Computed values

[r2SCAN] Ca2Co5C4 (space group Fmmm, no. 69): imaginary part of the dielectric constant due to interband transitions at 3 eV = 12, imaginary part of the dielectric constant due to interband transitions at 5 eV = 8.8
[r2SCAN] ZnIn2Ga8 (space group P4/mmm, no. 123): imaginary part of the dielectric constant due to interband transitions at 0.5 eV = 205, imaginary part of the dielectric constant due to interband transitions at 0.75 eV = 163, imaginary part of the dielectric constant due to interband transitions at 1 eV = 85, imaginary part of the dielectric constant due to interband transitions at 1.25 eV = 57, imaginary part of the dielectric constant due to interband transitions at 1.5 eV = 40, imaginary part of the dielectric constant due to interband transitions at 2 eV = 21
[r2SCAN] Au3GeSb2 (space group I4/mmm, no. 139): imaginary part of the dielectric constant due to interband transitions at 0.5 eV = 78, imaginary part of the dielectric constant due to interband transitions at 0.75 eV = 115, imaginary part of the dielectric constant due to interband transitions at 1 eV = 57, imaginary part of the dielectric constant due to interband transitions at 1.25 eV = 36, imaginary part of the dielectric constant due to interband transitions at 1.5 eV = 29, imaginary part of the dielectric constant due to interband transitions at 2 eV = 20
[r2SCAN] Sc8P3NS3 (space group R-3m, no. 166): imaginary part of the dielectric constant due to interband transitions at 3 eV = 7.6, imaginary part of the dielectric constant due to interband transitions at 5 eV = 7.0